Simulation summary

hafnium(IV) silicate (HfSiO4) (I4_1/amd, no. 141), Y-vacancy pair (Y_{Hf}–V_{O}), charge +1, atom: Hf with 7 O at 2.05 to 2.38 Å, 2.4 Å from the defect
functional: r2SCAN ΔSCF
remark: such values missed their lab check, which had only other elements; the frozen core may make Hf's shifts 10 to 20% too large
Hf 4f core-level binding energy shift from the defect-free crystal: 0.52 eV
Hf 4f BE shift due to initial-state effects, relative to the perfect lattice: 0.48 eV
final-state term of the Hf 4f CLS (referenced to the defect-free bulk): 0.04 eV

amorphous HfO2 film on amorphous In3GaZn2O8, Hf atom (bonded to 7 O at 2.05 to 2.63 Å; 3.5 Å from the defect's centre; 2.4 Å into the amorphous HfO2 from the interface) at an O vacancy (charge +2; 0.4 Å into the amorphous HfO2 from the interface) in a stack
functional: r2SCAN ΔSCF on HSE06 geometries
remark: atoms' shifts narrowly missed their lab check; one small model of the interface; includes a wider rearrangement of the stack; atoms move off their sites; the frozen core made Hf's shifts 21% too large in test molecules
ΔBE (Hf 4f, same atom, with defect minus without): 0.46 eV

Hf0.5Zr0.5O2 on Si(001) with an interfacial SiO2 layer, Hf atom (bonded to 1 H at 2.00 Å and 6 O at 2.06 to 2.28 Å; bonded to the added H; 4.8 Å into the amorphous Hf0.5Zr0.5O2 from the SiO2/Hf0.5Zr0.5O2 interface nearest the channel's upper face) at interstitial H (charge -1; 4.4 Å into the amorphous Hf0.5Zr0.5O2 from the SiO2/Hf0.5Zr0.5O2 interface nearest the channel's lower face) in a stack
functional: HSE06 ΔSCF
remark: atoms' shifts narrowly missed their lab check; one small model of the interface; includes a wider rearrangement of the stack; without the defect, a final state kept from drawing electrons into an empty level; a final state kept from drawing electrons into an empty level; the frozen core made Hf's shifts 21% too large in test molecules; not converged with the cell's size
ΔBE (Hf 4f, same atom, with defect minus without): -0.47 eV

HfO2 on Si(110) with an interfacial SiO2 layer, Hf atom (bonded to 6 O at 1.96 to 2.15 Å; 5.2 Å from the defect's centre; 1.3 Å into the amorphous HfO2 from the SiO2/HfO2 interface nearest the channel's lower face) at interstitial H (charge +1; 0.2 Å into the amorphous SiO2 from the SiO2/HfO2 interface nearest the channel's lower face) in a stack
functional: r2SCAN ΔSCF on HSE06 geometries
remark: atoms' shifts narrowly missed their lab check; one small model of the interface; a final state kept from drawing electrons into an empty level; the frozen core made Hf's shifts 21% too large in test molecules
Hf 4f core-level shift with respect to the mean binding energy in the interior of a-HfO2 without the defect: 0.07 eV

amorphous HfO2 film on amorphous InGaZnO4, Hf atom (bonded to 6 O at 1.96 to 2.41 Å; 2.8 Å from the defect's centre; 4.6 Å into the amorphous HfO2 from the interface) at interstitial H (charge +1; 3.3 Å into the amorphous HfO2 from the interface) in a stack
functional: HSE06 ΔSCF
remark: atoms' shifts narrowly missed their lab check; one small model of the interface; the frozen core made Hf's shifts 21% too large in test molecules
ΔBE (Hf 4f, same atom, with defect minus without): 0.33 eV

amorphous HfO2 film on amorphous Al2O3, Hf atom (bonded to 6 O at 1.95 to 2.29 Å; 2.4 Å from the defect's centre; 3.5 Å into the amorphous HfO2 from the interface) at an O vacancy (charge +2; 5.1 Å into the amorphous HfO2 from the interface) in a stack
functional: HSE06 ΔSCF
remark: atoms' shifts narrowly missed their lab check; one small model of the interface; includes a wider rearrangement of the stack; the frozen core made Hf's shifts 21% too large in test molecules
Hf 4f core-level shift with respect to the mean binding energy in the interior of a-HfO2 without the defect: 0.49 eV

orthorhombic Hf0.5Zr0.5O2 between W(001) electrodes with 6.0 more O per nm², Hf atom (bonded to 6 O at 2.02 to 2.71 Å and 1 N at 2.14 Å; bonded to the added N; 3.0 Å into the orthorhombic Hf0.5Zr0.5O2 from the electrode's outer plane that the polarization points away from) at N on O's site (1.3 Å outside the electrode's outer plane that the polarization points away from) in a stack
functional: LAK ΔSCF on r2SCAN geometries
remark: atoms' shifts narrowly missed their lab check; one small model of the interface; the stack has a lower, rebuilt form; the frozen core made Hf's shifts 21% too large in test molecules
ΔBE (Hf 4f, same atom, with defect minus without): -0.36 eV

hexagonal lanthanum sesquioxide, Hf-Zr pair (Hf_{La}–Zr_{La}), charge 0, on the O site with 4 La at 2.37 to 2.45 Å, atom: Hf with 6 O at 2.08 to 2.17 Å, part of the defect
functional: HSE06 ΔSCF on r2SCAN geometries
remark: such values missed their lab check, which had only other elements; the frozen core may make Hf's shifts 10 to 20% too large
Hf 4f core-level binding energy shift relative to substitutional Hf on the La site in charge state +1: -0.45 eV